Simulation summary

2H-AlN, Pd_Al center, net spin 2 μB at charge +1 and 3 μB at charge 0 / DD-r2SCAN (remark: such barriers missed their lab check, and real ones can be far lower) / classical capture barrier from the configuration-coordinate curves (hole capture at charge 0): 0.34 eV / Marcus capture barrier (hole capture at charge 0): 0.23 eV
3C-SiC in F-43m, Si_i center, net spin 1 μB at charge +3 and 2 μB at charge +2 / DD-r2SCAN (remark: the spin is unsure; depends on the cell's size; from an extrapolated curve; such barriers missed their lab check, and real ones can be far lower) / classical capture barrier from the configuration-coordinate curves (electron capture at charge +3): 0.58 eV
m-HfO2, W_i center, net spin 1 μB at charge -3 and 0 μB at charge -4 / DD-r2SCAN (remark: one charge is never the lowest (negative U); such barriers missed their lab check, and real ones can be far lower) / classical capture barrier from the configuration-coordinate curves (electron capture at charge -3): 0.11 eV / Marcus capture barrier (electron capture at charge -3): 0.04 eV
beta-Si3N4 in P63/m, nearest-neighbor Ge_Si–H_i pair, net spin 0 μB at charge +1 and 1 μB at charge 0 / HSE06 hybrid DFT (remark: it has rearranged away from the named sites; one charge is never the lowest (negative U); one vibration describes it poorly; from an extrapolated curve; such barriers missed their lab check, and real ones can be far lower) / classical capture barrier from the configuration-coordinate curves (electron capture at charge +1): 0.64 eV / Marcus capture barrier (electron capture at charge +1): 0.11 eV / Marcus capture barrier (hole capture at charge 0): 0.02 eV
ZrSiO4 in I41/amd, La on Zr's site, net spin 1 μB at charge 0 and 0 μB at charge -1 / DD-r2SCAN (remark: the carrier changes its orbital on the way; from an extrapolated curve; such barriers missed their lab check, and real ones can be far lower) / classical capture barrier from the configuration-coordinate curves (hole capture at charge -1): 0.02 eV
β-Ga2O3 in C2/m, vacancy of Ga next to interstitial H, on the Ga site with 4 O neighbours at a mean 1.84 Å, net spin 2 μB at charge +2 and 1 μB at charge +1 / HISS (remark: the same atoms are lower as another defect; the carrier changes its orbital on the way; one vibration describes it poorly; the host also self-traps holes; from an extrapolated curve; such barriers missed their lab check, and real ones can be far lower) / classical capture barrier from the configuration-coordinate curves (hole capture at charge +1): 0.03 eV
hexagonal GaN, nearest-neighbor As_N–N_i pair, net spin 0 μB at charge +3 and 1 μB at charge +2 / HSE06 hybrid DFT (remark: it has rearranged away from the named sites; one charge is never the lowest (negative U); one vibration describes it poorly; from an extrapolated curve; such barriers missed their lab check, and real ones can be far lower) / classical capture barrier from the configuration-coordinate curves (electron capture at charge +3): 0.02 eV / Marcus capture barrier (electron capture at charge +3): 0.00 eV / Marcus capture barrier (hole capture at charge +2): 0.00 eV
HfZrO4 in Pc, nearest-neighbor Si_Hf–V_O pair, on the O site with 2 Hf + 1 Zr neighbours at a mean 2.11 Å, net spin 0 μB at charge 0 and 1 μB at charge -1, in a metastable form at charge 0 / HISS (remark: one vibration describes it poorly; such barriers missed their lab check, and real ones can be far lower) / classical capture barrier from the configuration-coordinate curves (electron capture at charge 0): 0.00 eV / Marcus capture barrier (electron capture at charge 0): 0.00 eV
diamond cubic Si in Fd-3m, Au on Si's site next to interstitial Cr, net spin 3 μB at charge 0 and 4 μB at charge -1 / DD-r2SCAN (remark: from an extrapolated curve; such barriers missed their lab check, and real ones can be far lower) / classical capture barrier from the configuration-coordinate curves (electron capture at charge 0): 0.01 eV / classical capture barrier from the configuration-coordinate curves (hole capture at charge -1): 1.75 eV
monoclinic ZrO2, N_i center, net spin 0 μB at charge -1 and 1 μB at charge -2 / HISS (remark: a lower electronic state was found; one charge is never the lowest (negative U); one vibration describes it poorly; the carrier changes its orbital on the way; from an extrapolated curve; such barriers missed their lab check, and real ones can be far lower) / classical capture barrier from the configuration-coordinate curves (electron capture at charge -1): 0.95 eV / Marcus capture barrier (electron capture at charge -1): 0.48 eV
diamond-cubic Ge in Fd-3m, nearest-neighbor C_Ge–N_Ge pair, net spin 1 μB at charge 0 and 0 μB at charge -1 / HSE06 hybrid DFT (remark: such barriers missed their lab check, and real ones can be far lower) / classical capture barrier from the configuration-coordinate curves (electron capture at charge 0): 0.33 eV / Marcus capture barrier (electron capture at charge 0): 0.21 eV / Marcus capture barrier (hole capture at charge -1): 0.11 eV
InGaZnO4 in P2/m, Si on Ga's site next to a vacancy of Ga, with its cations ordered, net spin 1 μB at charge +1 and 0 μB at charge 0 / DD-r2SCAN (remark: one charge is never the lowest (negative U); from an extrapolated curve; such barriers missed their lab check, and real ones can be far lower) / classical capture barrier from the configuration-coordinate curves (hole capture at charge 0): 0.11 eV
low quartz (SiO2), Tc_Si center, net spin 1 μB at charge +2 and 2 μB at charge +1 / HISS (remark: such barriers missed their lab check, and real ones can be far lower) / classical capture barrier from the configuration-coordinate curves (hole capture at charge +1): 0.02 eV / Marcus capture barrier (hole capture at charge +1): 0.02 eV
α-Al2O3, nearest-neighbor F_O–H_i pair, net spin 1 μB at charge -1 and 0 μB at charge -2, in a metastable form at charge -1 / r2SCAN meta-GGA (remark: one charge is never the lowest (negative U); it has rearranged away from the named sites; such barriers missed their lab check, and real ones can be far lower) / classical capture barrier from the configuration-coordinate curves (electron capture at charge -1): 0.24 eV
rutile SnO2, S_O center, net spin 1 μB at charge +5 and 0 μB at charge +4 / DD-r2SCAN (remark: one charge is never the lowest (negative U); the same atoms are lower as another defect; it has rearranged away from the named sites; an unsure charge correction; such barriers missed their lab check, and real ones can be far lower) / classical capture barrier from the configuration-coordinate curves (electron capture at charge +5): 0.39 eV / Marcus capture barrier (electron capture at charge +5): 0.24 eV / classical capture barrier from the configuration-coordinate curves (hole capture at charge +4): 0.03 eV / Marcus capture barrier (hole capture at charge +4): 0.03 eV
zinc-blende AlAs in F-43m, Al on As's site, net spin 2 μB at charge +2 and 3 μB at charge +1 / HISS (remark: one charge is never the lowest (negative U); such barriers missed their lab check, and real ones can be far lower) / classical capture barrier from the configuration-coordinate curves (hole capture at charge +1): 0.07 eV
C in Fd-3m, nearest-neighbor N_C–H_i pair, net spin 1 μB at charge +1 and 0 μB at charge 0 / DD-r2SCAN (remark: such barriers missed their lab check, and real ones can be far lower) / classical capture barrier from the configuration-coordinate curves (hole capture at charge 0): 0.83 eV / Marcus capture barrier (hole capture at charge 0): 0.05 eV
zinc blende GaAs, nearest-neighbor V_As–H_i pair, net spin 1 μB at charge +1 and 0 μB at charge 0 / HSE06 hybrid DFT (remark: one charge is never the lowest (negative U); one vibration describes it poorly; such barriers missed their lab check, and real ones can be far lower) / classical capture barrier from the configuration-coordinate curves (electron capture at charge +1): 0.17 eV
zinc-blende GaP in F-43m, Ir on Ga's site, net spin 1 μB at charge +1 and 0 μB at charge 0 / r2SCAN meta-GGA (remark: the spin is unsure; from an extrapolated curve; such barriers missed their lab check, and real ones can be far lower) / classical capture barrier from the configuration-coordinate curves (hole capture at charge 0): 0.11 eV
rutile TiO2 in P42/mnm, Ni_Ti center, net spin 0 μB at charge 0 and 1 μB at charge -1 / DD-r2SCAN (remark: the same atoms are lower as another defect; the spin is unsure; a lower electronic state was found; depends on the cell's size; from an extrapolated curve; such barriers missed their lab check, and real ones can be far lower) / classical capture barrier from the configuration-coordinate curves (electron capture at charge 0): 1.05 eV
ZB InP, W_In center, net spin 2 μB at charge +1 and 1 μB at charge 0 / HISS (remark: such barriers missed their lab check, and real ones can be far lower) / classical capture barrier from the configuration-coordinate curves (electron capture at charge +1): 0.14 eV / Marcus capture barrier (electron capture at charge +1): 0.14 eV
bixbyite In2O3 in Ia-3, Te on O's site, net spin 0 μB at charge +4 and 1 μB at charge +3 / HSE06 hybrid DFT (remark: it has rearranged away from the named sites; one charge is never the lowest (negative U); from an extrapolated curve; such barriers missed their lab check, and real ones can be far lower) / classical capture barrier from the configuration-coordinate curves (electron capture at charge +4): 0.06 eV / Marcus capture barrier (electron capture at charge +4): 0.07 eV
antiferrodistortive SrTiO3, Ir_Ti center, net spin 2 μB at charge +1 and 1 μB at charge 0 / HISS (remark: depends on the cell's size; may include a distortion of the host itself; from an extrapolated curve; such barriers missed their lab check, and real ones can be far lower) / classical capture barrier from the configuration-coordinate curves (electron capture at charge +1): 0.31 eV / classical capture barrier from the configuration-coordinate curves (hole capture at charge 0): 0.27 eV
hexagonal La2O3 in P-3m1, N on O's site, net spin 0 μB at charge +1 and 1 μB at charge 0, in a metastable form at charge +1 / DD-r2SCAN (remark: one charge is never the lowest (negative U); a lower electronic state was found; the carrier changes its orbital on the way; one vibration describes it poorly; from an extrapolated curve; such barriers missed their lab check, and real ones can be far lower) / classical capture barrier from the configuration-coordinate curves (electron capture at charge +1): 0.01 eV